## CCHCHCHCCHCH₂CO/Rh(111)
rev-vdW-DF2 results
minimum bond length from adsorbed-species carbon to surface rhodium: 1.92 angstrom
minimum bond length from adsorbed-species oxygen to surface rhodium: 2.11 angstrom
length of the longest C-C bond within the adsorbed species: 1.52 angstrom
d_C–O of the adsorbed species: 1.29 angstrom